When O on N's site next to O on N's site in h-BN (space group P63/mmc) (at the measured lattice, charge -1, C1 symmetry, atom: the defect's O with the shorter distance to its nearest B, with 2 B as neighbours) is calculated with r2SCAN, the ∠(B–O–B) is 125 deg.